Simulation summary

| Formula | System | Theory | Remark | ¹⁷O quadrupolar coupling constant C_Q [MHz] |
|---|---|---|---|---|
| amorphous In-Ga-O with In:Ga = 1:2 | O atom (bonded to 3 In; 3.05 Å from the defect) at an O vacancy (charge 0; the missing O was bonded to 3 In and 1 Ga; nearest metals Ga at 1.8 Å, In at 2.0 Å, In at 2.0 Å, In at 2.8 Å and In at 3.6 Å) | LAK on r²SCAN geometries | such values missed their lab check; a learned potential made the glass | 4.88 |